First-principles data

aqueous-phase scission of the aluminum–nitrogen bond in Al(OH)$_2$(H$_2$O)-NHAl(OH)$_2$(H$_2$O) (a molecular model for AlN) by HCl, 1 M pre-complexed etchant, +3 explicit H2O, direct reaction, no adduct formed by ωB97M-V/C-PCM//B3LYP-D4 (remark: this method missed its lab check; the metal has fewer neighbors than in many solids, so may react far more easily than its film; the metal may hold too few waters; ωB97M-V's barriers on metals are below measured ones; forms with a further bridge, which can be much lower, were left out) -> activation free energy at 25 °C (largest rise from the reactants or any earlier minimum) 54.6 kJ mol⁻¹, log10(k$_{Eyring}$/s⁻¹) per bond at 25 °C with 1 mol/L pre-associated etchant 3.2
oxidation of the Si-Si bond in the silicon cluster model Si(SiH$_3$)(OH)$_2$-SiH$_3$ by H$_2$O$_2$ in aqueous solution, reactants plus 4 explicit H2O, etchant conc. 1 M, multistep oxidative route by PBE0-D3(BJ)/SMD//B3LYP-D4 (remark: this method missed its lab check) -> activation free energy at 25 °C (largest rise from the reactants or any earlier minimum) 75.5 kJ mol⁻¹, decadic logarithm of the Eyring–Polanyi rate per bond in s⁻¹ at 25 °C with etchant at 1 mol dm⁻³ -0.4
the aqueous cleavage of the Ge-H bond of GeH2(SiH3)-H (a cluster model of SiGe) by HF with H3O⁺, 3 further explicit waters, etchant at 1 mol/L, its parts already together, direct path with no adduct by LC-ωPBE-D3(BJ)/SMD//B3LYP-D4 (remark: this method missed its lab check; ωB97M-V's barriers for Ge and SiGe are far above those from measured etch rates) -> activation free energy at 25 °C (largest rise from the reactants or any earlier minimum) 138.5 kJ mol⁻¹, log10(k$_{Eyring}$/s⁻¹) per bond at 25 °C with 1 mol/L pre-associated etchant -11.5
aqueous-phase scission of the tantalum–oxygen bond in TaO(OH)$_2$-OTaO(OH)$_2$ (a molecular model for Ta$_2$O$_5$) by H$_3$PO$_4$, 3 extra explicit H2O, [etchant] = 1 M, incoming ligand coordinates to the metal first by r2SCAN-D4/SMD//B3LYP-D4 (remark: this method missed its lab check; the metal has fewer neighbors than in many solids, so may react far more easily than its film; the metal may hold too few waters; ωB97M-V's barriers on metals are below measured ones; forms with a further bridge, which can be much lower, were left out) -> activation free energy at 25 °C (largest rise from the reactants or any earlier minimum) 61.3 kJ mol⁻¹, decadic logarithm of the Eyring–Polanyi rate per bond in s⁻¹ at 25 °C with etchant at 1 mol dm⁻³ 2.0
aqueous-phase Si–C bond cleavage by H2O in Si(OH)$_3$-CH$_2$Si(OH)$_3$ (SiC or SiCO cluster model), competing direct path, no adduct formed, not the lowest path found, 3 extra explicit waters, pure water by ωB97M-V/SMD//B3LYP-D4 (remark: this method missed its lab check) -> activation free energy at 25 °C (largest rise from the reactants or any earlier minimum) 182.7 kJ mol⁻¹
aqueous cleavage of the Si-O bond of Si(OH)3-OC(O)CH3 (a cluster model of deposited SiO2) by water (helped by H3PO4), plus 3 explicit H2O, etchant conc. 1 M, proceeding associatively by ωB97M-V/C-PCM//B3LYP-D4 (remark: this method missed its lab check) -> activation free energy at 25 °C (largest rise from the reactants or any earlier minimum) 51.4 kJ mol⁻¹, decadic logarithm of the Eyring–Polanyi rate per bond in s⁻¹ at 25 °C with etchant at 1 mol dm⁻³ 3.8
Si–N bond cleavage in the silicon nitride cluster model Si(NHSiH$_3$)$_2$(NH$_2$)-NH$_2$ by HF with HCl in aqueous solution, with 3 extra water molecules treated explicitly, 1 mol L⁻¹ preassembled etchant, via an associative pathway by LC-ωPBE-D3(BJ)/SMD//B3LYP-D4 (remark: this method missed its lab check; ωB97M-V's Si-N barriers are far below those from measured etch rates) -> activation free energy at 25 °C (largest rise from the reactants or any earlier minimum) 58.8 kJ mol⁻¹, log10(k$_{Eyring}$/s⁻¹) per bond at 25 °C with 1 mol/L pre-associated etchant 2.5
oxidation of the Ge–Si bond in GeH$_3$-SiH$_3$ (a cluster model of SiGe) by aqueous H$_2$O$_2$ in the presence of NH$_3$, nonconcerted oxidation, 3 additional explicit H₂O, 1 M preformed etchant complex by ωB97M-V/C-PCM//B3LYP-D4 (remark: this method missed its lab check; ωB97M-V's barriers for Ge and SiGe are far above those from measured etch rates) -> activation free energy at 25 °C (largest rise from the reactants or any earlier minimum) 83.9 kJ mol⁻¹, log10(k$_{Eyring}$/s⁻¹) per bond at 25 °C with 1 mol/L pre-associated etchant -1.9
HF-mediated Si–N bond cleavage in the Si(OH)$_3$-NHSiH$_3$ cluster model of SiN_x in water, plus 2 explicit H2O, etchant conc. 1 M, proceeding associatively by r2SCAN-D4/SMD//B3LYP-D4 (remark: this method missed its lab check; ωB97M-V's Si-N barriers are far below those from measured etch rates) -> activation free energy at 25 °C (largest rise from the reactants or any earlier minimum) 46.4 kJ mol⁻¹, decadic logarithm of the Eyring–Polanyi rate per bond in s⁻¹ at 25 °C with etchant at 1 mol dm⁻³ 4.7
oxidation by aqueous ClO⁻ of the Ge–Ge bond in germanium modeled as a Ge(GeH$_3$)$_2$(OH)–GeH$_3$ cluster, 3 extra explicit H2O, [etchant] = 1 M, multistep oxidation, not the lowest path found by PBE0-D3(BJ)/SMD//B3LYP-D4 (remark: this method missed its lab check; rough, as a constrained structure stands in for a saddle; only the oxidant's O transfer was searched, and its Cl transfer may be much faster; ωB97M-V's barriers for Ge and SiGe are far above those from measured etch rates) -> activation free energy at 25 °C (largest rise from the reactants or any earlier minimum) 85.2 kJ mol⁻¹
NH$_3$-assisted H$_2$O$_2$ oxidation of the Si–H bond in SiH$_2$(SiH$_3$)-H in water (Si cluster model), nonconcerted oxidation, 3 additional explicit H₂O, 1 M preformed etchant complex by DLPNO-CCSD(T)/CBS//B3LYP-D4 plus ωB97M-V/SMD solvation (remark: this method missed its lab check) -> activation free energy at 25 °C (largest rise from the reactants or any earlier minimum) 104.8 kJ mol⁻¹, log10(k$_{Eyring}$/s⁻¹) per bond at 25 °C with 1 mol/L pre-associated etchant -5.6
cleavage of the Si–Ge bond by aqueous OH⁻ in the SiF$_3$-Ge(GeH$_3$)$_3$ cluster model of SiGe, plus 3 explicit H2O, etchant conc. 1 M, proceeding associatively by ωB97M-V/SMD//B3LYP-D4 (remark: this method missed its lab check; rough, as its top isn't a saddle; ωB97M-V's barriers for Ge and SiGe are far above those from measured etch rates) -> activation free energy at 25 °C (largest rise from the reactants or any earlier minimum) 37.4 kJ mol⁻¹, decadic logarithm of the Eyring–Polanyi rate per bond in s⁻¹ at 25 °C with etchant at 1 mol dm⁻³ 6.2, dilute-limit log k at 25 °C (k = second-order Eyring rate constant per bond in M⁻¹ s⁻¹) 6.2
reaction of F⁻(aq) with the low-k SiOCH model cluster Si(CH$_3$)$_2$(OH)-OSi(OH)$_3$ that breaks the Si–O bond, plus 3 explicit H2O, etchant conc. 1 M, proceeding associatively by ωB97M-V/C-PCM//B3LYP-D4 (remark: this method missed its lab check) -> activation free energy at 25 °C (largest rise from the reactants or any earlier minimum) 71.6 kJ mol⁻¹, decadic logarithm of the Eyring–Polanyi rate per bond in s⁻¹ at 25 °C with etchant at 1 mol dm⁻³ 0.2
acid attack by aqueous H$_3$O⁺ on the silicon nitride model cluster SiF$_3$-NHSiH$_3$ with hydrolysis of its Si–N bond, 1 extra explicit H2O, 1 M etchant, associative mechanism by LC-ωPBE-D3(BJ)/SMD//B3LYP-D4 (remark: this method missed its lab check; with so few waters the barrier may be far off; ωB97M-V's Si-N barriers are far below those from measured etch rates) -> activation free energy at 25 °C (largest rise from the reactants or any earlier minimum) 56.7 kJ mol⁻¹, decadic logarithm of the Eyring–Polanyi rate per bond in s⁻¹ at 25 °C with etchant at 1 mol dm⁻³ 2.9
H$_3$PO$_4$-mediated Si–N bond cleavage in the SiF$_3$-NHSiH$_3$ cluster model of SiN_x in water, 6 extra explicit H2O, [etchant] = 1 M, associative alternative to the lowest pathway found by ωB97M-V/C-PCM//B3LYP-D4 (remark: this method missed its lab check; rough, as a constrained structure stands in for a saddle; ωB97M-V's Si-N barriers are far below those from measured etch rates) -> activation free energy at 25 °C (largest rise from the reactants or any earlier minimum) 52.5 kJ mol⁻¹
the aqueous oxidation of the Ga-As bond of GaCl2(H2O)-AsH2 (a cluster model of GaAs) by Br2, 3 further explicit waters, etchant at 1 mol/L, multistep oxidation by ωB97M-V/SMD//B3LYP-D4 (remark: this method missed its lab check; the metal has fewer neighbors than in many solids, so may react far more easily than its film; the metal may hold too few waters; ωB97M-V's barriers on metals are below measured ones) -> activation free energy at 25 °C (largest rise from the reactants or any earlier minimum) 9.4 kJ mol⁻¹, decadic logarithm of the Eyring–Polanyi rate per bond in s⁻¹ at 25 °C with etchant at 1 mol dm⁻³ 11.1